{"compound": "C8H2Br4S2", "space_group": "C2/c", "method": "r2SCAN+rVV10", "ΔE(VB1–VB2) [eV]": 0.00}
{"compound": "C15H14N2OS2", "space_group": "P-1", "method": "r2SCAN+rVV10", "ΔE(VB1–VB2) [eV]": 0.12}
{"compound": "tetragonal TlCs4F5", "space_group": "I4, #79", "method": "r²SCAN", "ΔE(VB1–VB2) [eV]": 1.14}
{"compound": "monoclinic KYSe2O8", "space_group": "C2/m, #12", "method": "r²SCAN", "ΔE(VB1–VB2) [eV]": 0.04}
{"compound": "monoclinic Ge5Si11", "space_group": "Cm, #8", "method": "r²SCAN", "ΔE(VB1–VB2) [eV]": 0.00}
{"compound": "monoclinic AlAsS3", "space_group": "C2/m, #12", "method": "r2SCAN+rVV10", "ΔE(VB1–VB2) [eV]": 0.00}
{"compound": "tetragonal CuNa4KO2Se", "space_group": "P4/mmm, #123", "method": "r²SCAN", "ΔE(VB1–VB2) [eV]": 0.00}
{"compound": "orthorhombic SiOF2", "space_group": "Pnna, #52", "method": "r2SCAN+rVV10", "ΔE(VB1–VB2) [eV]": 0.00}
{"compound": "Y4Te3S4", "space_group": "C2/m", "method": "r2SCAN+rVV10", "ΔE(VB1–VB2) [eV]": 0.16}
{"compound": "monoclinic Ba5Si2N6", "space_group": "C2/m, #12", "method": "r²SCAN", "ΔE(VB1–VB2) [eV]": 0.13}
{"compound": "Sr2NpO5(OH)", "space_group": "P1", "method": "r²SCAN", "ΔE(VB1–VB2) [eV]": 0.05}
{"compound": "monoclinic Cs2GeOS2", "space_group": "C2/m, #12", "method": "r2SCAN+rVV10", "ΔE(VB1–VB2) [eV]": 0.00}
{"compound": "monoclinic CaTl2Cs2Cl6", "space_group": "C2/m, #12", "method": "r2SCAN+rVV10", "ΔE(VB1–VB2) [eV]": 0.22}
{"compound": "orthorhombic Cu2Cs3I5", "space_group": "Pnma, #62", "method": "r2SCAN+rVV10", "ΔE(VB1–VB2) [eV]": 0.00}
{"compound": "CsUNbO6", "space_group": "P21/c", "method": "r²SCAN", "ΔE(VB1–VB2) [eV]": 0.00}
{"compound": "CaCuAs", "space_group": "P63/mmc", "method": "r²SCAN", "ΔE(VB1–VB2) [eV]": 0.00}